Calculated properties

We ran r²SCAN molecular dynamics on one impact of a neutral 25 eV Cl atom on clean Mo(110) surface (normal incidence, impact parameters 0.87 Å to top-layer Mo and 0.84 Å to Mo at depth 2.1 Å, slab at 0 K, depth measured from the topmost host atom, positive inward) (remark: one trajectory, not a mean) and found that its distance from the impinging particle to its closest neighbor after 32.2 fs of simulation time is 1.85 Å, its distance from the impinging particle to its closest neighbor after 42.2 fs of simulation time is 1.89 Å, its distance from the impinging particle to its closest neighbor after 51 fs of simulation time is 2.47 Å, its distance from the impinging particle to its closest neighbor after 59.6 fs of simulation time is 3.10 Å and its distance from the impinging particle to its closest neighbor after 68.5 fs of simulation time is 3.52 Å. When AlMe3 adsorbed on 4H-SiC(0001), with one OH on each top Si atom (undissociated, 1.02 molecules/nm²) is calculated with ωB97M-V//r²SCAN+rVV10 (remark: not checked against measurements; an idealized termination), the ΔE_ads relative to ½ Al2(CH3)6(g) is -0.33 eV.